{"formula": "zinc-blende GeSi", "case": "substitutional Ba impurity at the Ge site (Ba_Ge)", "xc": "r2SCAN with HSE06 band edges", "remark": "a further charge may be stable", "max. stable charge state q [e]": 0.00}
{"formula": "Bi substitutional at the Mo site of freestanding single-layer 2H-MoS2", "xc": "dielectric-dependent range-separated hybrid r2SCAN", "remark": "a charge is only barely stable", "upper limit of the stable charge-state range [e]": 1, "most negative stable charge state [e]": -2}
{"formula": "monoclinic As2Te3", "case": "substitutional Mg impurity at the As site (Mg_As), Wyckoff letter i, multiplicity 4, bonded to 6 Te, mean bond length 2.88 Å", "xc": "r2SCAN+rVV10 with HSE06 band edges", "remark": "this method missed its lab check", "max. stable charge state q [e]": 0.00, "lowest stable charge state [e]": -1}
{"formula": "α-Si3N4", "case": "substitutional Mg impurity at the Si site (Mg_Si), 6c site, 4-fold coordinated by nitrogen, average site–N distance 1.73 Å", "xc": "r2SCAN with HSE06 band edges", "remark": "a further charge may be stable", "max. stable charge state q [e]": 0.00, "lowest stable charge state [e]": -2}
{"formula": "cubic SrTiO3", "sg": "Pm-3m, #221", "case": "substitutional C impurity at the Ti site (C_Ti)", "xc": "DD-RSH-CAM", "remark": "the carriers may be the host's own; a charge may not be stable; a further charge may be stable", "max. stable charge state q [e]": 4}
{"formula": "tetragonal perovskite BaTiO3", "case": "Mo at an interstitial site (Mo_i)", "xc": "DD-RSH-CAM", "remark": "the perfect host is probably unstable at 0 K; a lower state may be missing; a further charge may be stable; this method missed its lab check", "max. stable charge state q [e]": 6, "lowest stable charge state [e]": 0.00}
{"formula": "CuAu-I GaAlAs2", "case": "Cr at an interstitial site (Cr_i), chemically ordered alloy", "xc": "r2SCAN with HSE06 band edges", "remark": "a lower state may be missing", "max. stable charge state q [e]": 1, "lowest stable charge state [e]": 0.00}
{"formula": "rhombohedral Sb2Te3", "sg": "R-3m", "case": "Ga on Sb's site", "xc": "DD-RSH-CAM", "remark": "a further charge may be stable; this method missed its lab check", "max. stable charge state q [e]": 0.00}
{"formula": "wurtzite BeO", "sg": "P63mc", "case": "interstitial Li", "xc": "HSE06", "remark": "a lower state may be missing; a further charge may be stable; this method missed its lab check", "max. stable charge state q [e]": 1, "lowest stable charge state [e]": 0.00}
{"formula": "wurtzite InN", "sg": "P63mc", "case": "vanadium (V, which isn't a vacancy) on In's site", "xc": "DD-RSH-CAM", "remark": "a further charge may be stable; this method missed its lab check", "max. stable charge state q [e]": 2, "lowest stable charge state [e]": 0.00}
{"formula": "In4AsP3", "sg": "P-43m", "case": "interstitial Ti, an ordered alloy", "xc": "r2SCAN+rVV10 with HSE06 band edges", "remark": "a lower state may be missing; a charge may not be stable; a further charge may be stable", "max. stable charge state q [e]": 4}
{"formula": "wurtzite CdS", "sg": "P63mc", "case": "interstitial Cu", "xc": "r2SCAN+rVV10 with HSE06 band edges", "remark": "a lower state may be missing", "max. stable charge state q [e]": 1, "lowest stable charge state [e]": 0.00}
{"formula": "alpha-Ga2O3", "case": "Li at an interstitial site (Li_i)", "xc": "r2SCAN with HSE06 band edges", "remark": "a lower state may be missing", "max. stable charge state q [e]": 1, "lowest stable charge state [e]": 0.00}
{"formula": "wurtzite AlN", "case": "substitutional Ba impurity at the Al site (Ba_Al)", "xc": "DD-RSH-CAM", "remark": "a further charge may be stable; this method missed its lab check", "max. stable charge state q [e]": 2, "lowest stable charge state [e]": -1}
{"formula": "monoclinic HfO2", "sg": "P2_1/c, #14", "case": "Na at an interstitial site (Na_i)", "xc": "HSE06", "remark": "a lower state may be missing; the carriers may be the host's own; a further charge may be stable; this method missed its lab check", "max. stable charge state q [e]": 1, "lowest stable charge state [e]": 0.00}
{"formula": "cristobalite-like GeSe2", "sg": "I-42d, #122", "case": "substitutional Al impurity at the Ge site (Al_Ge)", "xc": "r2SCAN+rVV10 with HSE06 band edges", "remark": "a further charge may be stable; this method missed its lab check", "max. stable charge state q [e]": 0.00, "lowest stable charge state [e]": -1}
{"formula": "ZrO2", "sg": "P42/nmc", "case": "Ga on Zr's site", "xc": "DD-RSH-CAM", "remark": "this method missed its lab check", "max. stable charge state q [e]": 1, "lowest stable charge state [e]": -3}
{"formula": "rutile MgF2", "sg": "P4_2/mnm, #136", "case": "substitutional Y impurity at the Mg site (Y_Mg)", "xc": "r2SCAN with HSE06 band edges", "remark": "a further charge may be stable; this method missed its lab check", "max. stable charge state q [e]": 1, "lowest stable charge state [e]": 0.00}
{"formula": "AlSb", "sg": "F-43m", "case": "Mo on Al's site", "xc": "r2SCAN+rVV10 with HSE06 band edges", "remark": "a further charge may be stable", "max. stable charge state q [e]": 1, "lowest stable charge state [e]": -2}
{"formula": "orthorhombic YF3", "sg": "Pnma, #62", "case": "substitutional Ge impurity at the Y site (Ge_Y)", "xc": "r2SCAN with HSE06 band edges", "remark": "this method missed its lab check", "max. stable charge state q [e]": 1}
{"formula": "zinc indium gallium oxide (ZnInGaO4)", "sg": "R3m, #160", "case": "substitutional Co impurity at the Zn site (Co_Zn)", "xc": "r2SCAN with HSE06 band edges", "remark": "this method missed its lab check", "max. stable charge state q [e]": 2, "lowest stable charge state [e]": 0.00}
{"formula": "Al adatom on freestanding monolayer 1T-ZrS2", "xc": "HSE06", "remark": "a further charge may be stable", "upper limit of the stable charge-state range [e]": 2, "most negative stable charge state [e]": 0.00}
{"formula": "ScAl7N8", "sg": "Cm", "case": "P on N's site, an ordered alloy, on the 2a site with 4 Al neighbours at a mean 1.94 Å", "xc": "DD-RSH-CAM", "remark": "a further charge may be stable", "max. stable charge state q [e]": 6, "lowest stable charge state [e]": 0.00}
{"formula": "N substitutional at the Se site of freestanding single-layer 2H-MoSe2", "xc": "dielectric-dependent range-separated hybrid r2SCAN", "upper limit of the stable charge-state range [e]": 1, "most negative stable charge state [e]": -1}